rev-vdW-DF2 gives solid Mg(C2H12B2N)2(dme) (C2H12B2N has SMILES [BH3-][N+]([BH3-])(C)C) (molecular crystal, space group C2/c, 4 formula units per primitive cell) (remark: this method missed its lab check on differences between like compounds; probably too high, as the crystal has no thermal expansion or disorder) a Δ$_{sub}$S at 298 K and 1 bar of 217 J/(mol K).

rev-vdW-DF2 gives solid C12H37B2N5Si2 (SMILES CN(C)B(N[Si](C)(C)C)N(B(N(C)C)N(C)C)[Si](C)(C)C) (molecular crystal, space group P21/c, 4 formula units per primitive cell) (remark: this method missed its lab check on differences between like compounds; probably too high, as the crystal has no thermal expansion or disorder) a Δ$_{sub}$S at 298 K and 1 bar of 242 J/(mol K).

rev-vdW-DF2 predicts that the sublimation Zn4(C5H9O)4(Et)4(s) → Zn4(C5H9O)4(Et)4(g) (C5H9O has SMILES [O-]CC1CCC1) (molecular solid, space group: I41/a, formula units per primitive cell: 2) (remark: this method missed its lab check on differences between like compounds; probably too high, as the crystal has no thermal expansion or disorder) has a Δ$_{sub}$S at 298 K and 1 bar of 327 J/(mol K).

rev-vdW-DF2 predicts that solid Fe(C10H14O2)(CO)3 (C10H14O2 has SMILES CCCC(=O)OC1=CC=CCC1) (molecular solid, space group: P21/c, formula units per primitive cell: 4) (remark: this method missed its lab check on differences between like compounds; probably too high, as the crystal has no thermal expansion or disorder) has a Δ$_{sub}$S at 298 K and 1 bar of 230 J/(mol K).

rev-vdW-DF2 gives the phase change BeCl$_2$ (solid) → BeCl$_2$ (gas) (framework structure in space group I41/acd, primitive cell of 16 formula units) (remark: this method missed its lab check on differences between like compounds; probably too high, as the crystal has no thermal expansion or disorder) a Δ$_{sub}$S at 298 K and 1 bar of 176 J/(mol K).

rev-vdW-DF2 predicts that solid Cr(C9H12O3)(CO)3 (C9H12O3 has SMILES COc1cc(OC)cc(OC)c1) (molecular solid, space group: R3c, formula units per primitive cell: 2) (remark: this method missed its lab check on differences between like compounds; probably too high, as the crystal has no thermal expansion or disorder) has a Δ$_{sub}$S at 298 K and 1 bar of 229 J/(mol K).